Q: What does SCAN give for LaPbAlTiO<sub>6</sub> [P4/nmm, no. 129]?
A: The electron effective mass m* is 0.65 mₑ.

In the lab, Ba0.5Sr0.5TiO3 (alloy, Pm-3m) shows an optical gap of 3.96 eV (film).
Q: What does GW (G0W0 from PBE) give for BST50 [P4mm, no. 99] (+3% isotropic strain within the (001) plane)?
A: The calculated E<sub>g</sub> is 3.04 eV.